Calculated properties

amorphous Al2O3 with 7.2 OH per nm² after the reaction O-H* + Ru(C6H6)(chd) → O-Ru(C6H6)(chd·H)*, reaction Ru(C6H6)(chd·H)* + H2 → Ru(chd·H)(H2)* + C6H6 (with the co-reactant's H-H bond parted), 1.11 nm² cell, gas at 10 Pa / transition-state theory on rev-vdW-DF2//r2SCAN+rVV10 (remark: not checked against measurements; a higher saddle may lie on the way; a lower path may exist; one patch of a glass that a learned potential made; the slab has a lower form; with estimated vibrations) / common logarithm of the net per-site reaction rate in s⁻¹ at 150 °C, competition from other reactions ignored -7.5 / common logarithm of the net per-site reaction rate in s⁻¹ at 250 °C, competition from other reactions ignored -5.4 / common logarithm of the net per-site reaction rate in s⁻¹ at 350 °C, competition from other reactions ignored -3.9 / common logarithm of the net per-site reaction rate in s⁻¹ at 450 °C, competition from other reactions ignored -2.8
Si0.5Ge0.5(100)-2×1 surface with one hydrogen atom bonded to each end of every dimer, reaction Ge-H* + Si3H8 → Ge-SiH(SiH3)2* + H2, 1.22 nm² cell, gas at 10 Pa / transition-state theory on r2SCAN+rVV10 (remark: this method missed its lab check on sticking probabilities; one random arrangement of the alloy) / common logarithm of the net per-site reaction rate in s⁻¹ at 150 °C, competition from other reactions ignored -18.3 / common logarithm of the net per-site reaction rate in s⁻¹ at 250 °C, competition from other reactions ignored -14.9 / common logarithm of the net per-site reaction rate in s⁻¹ at 350 °C, competition from other reactions ignored -12.5 / common logarithm of the net per-site reaction rate in s⁻¹ at 450 °C, competition from other reactions ignored -10.7
amorphous MoO3 with 4.1 OH per nm² (a model of molybdenum's native oxide), reaction [C2H3O2]* + MoCl5 → Cl* + [C2H3O2]MoCl4* at a full inhibitor layer of acetic acid (bound by AcOH + OH* → C2H3O2* + H2O; 4.1 per nm²), less one molecule per cell,, 1.46 nm² cell, gas at 10 Pa / transition-state theory on rev-vdW-DF2//r2SCAN+rVV10 (remark: not checked against measurements; a structure isn't fully relaxed; an unconfirmed saddle; one patch of a glass that a learned potential made; the product can fall back, so it assumes a further step that takes 1 s; the reference layer relaxed to a lower form; with estimated vibrations) / common logarithm of the net per-site reaction rate in s⁻¹ at 250 °C, competition from other reactions ignored -8.2 / common logarithm of the net per-site reaction rate in s⁻¹ at 400 °C, competition from other reactions ignored -9.4 / common logarithm of the net per-site reaction rate in s⁻¹ at 550 °C, competition from other reactions ignored -10.1
H-passivated 4H-SiC(0001) with one H atom per top-layer Si, reaction Mo(PhEt)2 → Mo(PhEt)* + PhEt (Mo(PhEt)2 = bis(ethylbenzene)molybdenum), 0.98 nm² cell, gas at 10 Pa / transition-state theory on optB88-vdW//r2SCAN+rVV10 (remark: r2SCAN+rVV10 missed its lab check on sticking probabilities; a lower path may exist; a structure isn't fully relaxed; crowded by its periodic images; on the hexagonally stacked one of this polytype's two terraces) / common logarithm of the net per-site reaction rate in s⁻¹ at 150 °C, competition from other reactions ignored -15.1 / common logarithm of the net per-site reaction rate in s⁻¹ at 250 °C, competition from other reactions ignored -12.4 / common logarithm of the net per-site reaction rate in s⁻¹ at 350 °C, competition from other reactions ignored -10.5 / common logarithm of the net per-site reaction rate in s⁻¹ at 450 °C, competition from other reactions ignored -9.1
clean (111) surface of copper, reaction [C4H9S]* + SiH2(NEt2)2 → NEt2* + [C4H9S]SiH2(NEt2) (SiH2(NEt2)2 = bis(diethylamino)silane) at a full inhibitor layer of butanethiol (bound by BuSH → C4H9S* + ½ H2; 6.1 per nm²), less one molecule per cell,, 1.48 nm² cell, gas at 10 Pa / transition-state theory on rev-vdW-DF2//r2SCAN+rVV10 (remark: not checked against measurements; from a constrained structure, not a true saddle; the final products' energy is unknown; with estimated vibrations) / common logarithm of the net per-site reaction rate in s⁻¹ at 150 °C, competition from other reactions ignored -43.2 / common logarithm of the net per-site reaction rate in s⁻¹ at 250 °C, competition from other reactions ignored -35.5 / common logarithm of the net per-site reaction rate in s⁻¹ at 350 °C, competition from other reactions ignored -30.2
amorphous Si3N4 surface with 4.3 NH2 nm⁻² and 4.3 NH nm⁻², reaction N-H* + Ru(EtCp)2 → N-Ru(EtCp)* + EtCpH (Ru(EtCp)2 = bis(ethylcyclopentadienyl)ruthenium) at a full inhibitor layer of octylphosphonic acid (bound by OctPO3H2 + NH2* → PC8H18O3* + NH3; 4.3 per nm²), less one molecule per cell,, 1.16 nm² cell, gas at 10 Pa / transition-state theory on HSE06-D3(BJ)//r2SCAN+rVV10 (remark: not checked against measurements; from a constrained structure, not a true saddle; its edge-sharing tetrahedra may be unusually reactive; one patch of a glass that a learned potential made; the final products' energy is unknown; the reference layer relaxed to a lower form; the slab has a lower form; with estimated vibrations) / common logarithm of the net per-site reaction rate in s⁻¹ at 150 °C, competition from other reactions ignored -79.9 / common logarithm of the net per-site reaction rate in s⁻¹ at 250 °C, competition from other reactions ignored -64.9 / common logarithm of the net per-site reaction rate in s⁻¹ at 350 °C, competition from other reactions ignored -54.7
clean c-TaN(100), distorted, reaction SiMe3(NMe2) → SiMe3* + NMe2* (SiMe3(NMe2) = (dimethylamino)trimethylsilane), 1.54 nm² cell, gas at 10 Pa / transition-state theory on r2SCAN+rVV10 (remark: this method missed its lab check on sticking probabilities; a structure isn't fully relaxed; the ideal slab's distortion is peculiar to this cell; the product can fall back, so it assumes a further step that takes 1 s; the saddle may be that of another motion) / common logarithm of the net per-site reaction rate in s⁻¹ at 150 °C, competition from other reactions ignored 3.0 / common logarithm of the net per-site reaction rate in s⁻¹ at 250 °C, competition from other reactions ignored 0.1 / common logarithm of the net per-site reaction rate in s⁻¹ at 350 °C, competition from other reactions ignored -2.3 / common logarithm of the net per-site reaction rate in s⁻¹ at 450 °C, competition from other reactions ignored -4.0
clean (110) surface of tungsten, reaction [C4H9S]* + WF6 → F* + [C4H9S]WF5* at a full inhibitor layer of butanethiol (bound by BuSH → C4H9S* + ½ H2; 6.1 per nm²), less one molecule per cell,, 1.48 nm² cell, gas at 10 Pa / transition-state theory on r2SCAN+rVV10 (remark: not checked against measurements; from a constrained structure, not a true saddle; the product can fall back, so it assumes a further step that takes 1 s; the reference layer relaxed to a lower form; with estimated vibrations) / common logarithm of the net per-site reaction rate in s⁻¹ at 250 °C, competition from other reactions ignored 0.3 / common logarithm of the net per-site reaction rate in s⁻¹ at 400 °C, competition from other reactions ignored 0.4 / common logarithm of the net per-site reaction rate in s⁻¹ at 550 °C, competition from other reactions ignored -1.4
amorphous SiO2 with 4.1 OH per nm², reaction O-H* + Ir(MeCp)(chd) → O-Ir(chd)* + MeCpH (Ir(MeCp)(chd) = (1,3-cyclohexadiene)(methylcyclopentadienyl)iridium), 1.45 nm² cell, gas at 10 Pa / transition-state theory on optB88-vdW//r2SCAN+rVV10 (remark: r2SCAN+rVV10 missed its lab check on sticking probabilities; a lower path may exist; one patch of a glass that a learned potential made; the slab has a lower form) / common logarithm of the net per-site reaction rate in s⁻¹ at 150 °C, competition from other reactions ignored -5.2 / common logarithm of the net per-site reaction rate in s⁻¹ at 250 °C, competition from other reactions ignored -4.1 / common logarithm of the net per-site reaction rate in s⁻¹ at 350 °C, competition from other reactions ignored -3.6 / common logarithm of the net per-site reaction rate in s⁻¹ at 450 °C, competition from other reactions ignored -3.2
amorphous HfO2 with 6.7 OH per 100 Å² of surface, reaction Hf(NEtMe)4 → Hf(NEtMe)3* + NEtMe* (Hf(NEtMe)4 = tetrakis(ethylmethylamido)hafnium), 1.19 nm² cell, gas at 10 Pa / transition-state theory on HSE06-D3(BJ)//r2SCAN+rVV10 (remark: r2SCAN+rVV10 missed its lab check on sticking probabilities; crowded by its periodic images; includes a rearrangement of the surface; one patch of a glass that a learned potential made; the product can fall back, so it assumes a further step that takes 1 s; with estimated vibrations) / common logarithm of the net per-site reaction rate in s⁻¹ at 150 °C, competition from other reactions ignored -14.5 / common logarithm of the net per-site reaction rate in s⁻¹ at 250 °C, competition from other reactions ignored -11.9 / common logarithm of the net per-site reaction rate in s⁻¹ at 350 °C, competition from other reactions ignored -12.0 / common logarithm of the net per-site reaction rate in s⁻¹ at 450 °C, competition from other reactions ignored -13.2
model native oxide of W: a-WO3, 4.1 OH nm⁻², reaction O-[C5H13O2Si]* + HfCl4 → O-HfCl3* + [C5H13O2Si]Cl at a full inhibitor layer of trimethoxy(propyl)silane (bound by Si(nPr)(OMe)3 + H* → SiC5H13O2* + CH4O; 2.0 per nm²), 1.46 nm² cell, gas at 10 Pa / transition-state theory on rev-vdW-DF2//r2SCAN+rVV10 (remark: not checked against measurements; from a constrained structure, not a true saddle; one patch of a glass that a learned potential made; the separated products may be too high; with estimated vibrations) / common logarithm of the net per-site reaction rate in s⁻¹ at 150 °C, competition from other reactions ignored -21.9 / common logarithm of the net per-site reaction rate in s⁻¹ at 250 °C, competition from other reactions ignored -17.8 / common logarithm of the net per-site reaction rate in s⁻¹ at 350 °C, competition from other reactions ignored -15.0
bare Mo(110), reaction MoCl5 → MoCl4* + Cl* at a full inhibitor layer of pinacolborane (bound by HBpin → BC6H12O2* + ½ H2; 2.6 per nm²), less one molecule per cell,, 1.54 nm² cell, gas at 10 Pa / transition-state theory on optB88-vdW//r2SCAN+rVV10 (remark: not checked against measurements; an upper limit; its electronic state is in doubt; other bonds change too; with estimated vibrations) / common logarithm of the net per-site reaction rate in s⁻¹ at 250 °C, competition from other reactions ignored 4.1 / common logarithm of the net per-site reaction rate in s⁻¹ at 400 °C, competition from other reactions ignored 4.1 / common logarithm of the net per-site reaction rate in s⁻¹ at 550 °C, competition from other reactions ignored 4.0
bare TiN(100) slab, reaction RuCpEt(CO)2 → Ru(C5H5)Et(CO)* + CO* (RuCpEt(CO)2 = dicarbonyl(cyclopentadienyl)(ethyl)ruthenium), 1.16 nm² cell, gas at 10 Pa / transition-state theory on rev-vdW-DF2//r2SCAN+rVV10 (remark: this method missed its lab check on sticking probabilities; the product can fall back, so it assumes a further step that takes 1 s; with estimated vibrations) / common logarithm of the net per-site reaction rate in s⁻¹ at 150 °C, competition from other reactions ignored -7.8 / common logarithm of the net per-site reaction rate in s⁻¹ at 250 °C, competition from other reactions ignored -9.3 / common logarithm of the net per-site reaction rate in s⁻¹ at 350 °C, competition from other reactions ignored -10.4 / common logarithm of the net per-site reaction rate in s⁻¹ at 450 °C, competition from other reactions ignored -11.2
bare Ru(0001), reaction Ru(tmm)(CO)3 → Ru(tmm)(CO)2* + CO* (Ru(tmm)(CO)3 = tricarbonyl(trimethylenemethane)ruthenium) at a full inhibitor layer of imidazole (bound by imidazole → C3H3N2* + ½ H2; 4.4 per nm²), less one molecule per cell,, 1.57 nm² cell, gas at 10 Pa / transition-state theory on rev-vdW-DF2//r2SCAN+rVV10 (remark: not checked against measurements; from a constrained structure, not a true saddle; the inhibitors move aside, over an unknown barrier; the product can fall back, so it assumes a further step that takes 1 s; the top may be a constrained point on the way into the layer; with estimated vibrations) / common logarithm of the net per-site reaction rate in s⁻¹ at 150 °C, competition from other reactions ignored -11.1 / common logarithm of the net per-site reaction rate in s⁻¹ at 250 °C, competition from other reactions ignored -11.7 / common logarithm of the net per-site reaction rate in s⁻¹ at 350 °C, competition from other reactions ignored -12.1
bare WC(0001) with an outermost W layer, reaction Mo(CO)6 → MoC4O4* + CO* + CO*, 0.88 nm² cell, gas at 10 Pa / transition-state theory on rev-vdW-DF2//r2SCAN+rVV10 (remark: this method missed its lab check on sticking probabilities; a higher saddle may lie on the way; an upper limit; no saddle was found; other bonds change too) / common logarithm of the net per-site reaction rate in s⁻¹ at 150 °C, competition from other reactions ignored 4.2 / common logarithm of the net per-site reaction rate in s⁻¹ at 250 °C, competition from other reactions ignored 4.2 / common logarithm of the net per-site reaction rate in s⁻¹ at 350 °C, competition from other reactions ignored 4.1 / common logarithm of the net per-site reaction rate in s⁻¹ at 450 °C, competition from other reactions ignored 4.1
bare Co(0001), reaction [C4H9S]* + CoCp(CO)2 → [C4H9S]Co(C5H5)(CO)* + CO (CoCp(CO)2 = dicarbonyl(cyclopentadienyl)cobalt) at a full inhibitor layer of butanethiol (bound by BuSH → C4H9S* + ½ H2; 6.1 per nm²), 1.47 nm² cell, gas at 10 Pa / transition-state theory on r2SCAN+rVV10 (remark: not checked against measurements; from a constrained structure, not a true saddle; the final products' energy is unknown; with estimated vibrations) / common logarithm of the net per-site reaction rate in s⁻¹ at 150 °C, competition from other reactions ignored -50.5 / common logarithm of the net per-site reaction rate in s⁻¹ at 250 °C, competition from other reactions ignored -41.2 / common logarithm of the net per-site reaction rate in s⁻¹ at 350 °C, competition from other reactions ignored -34.8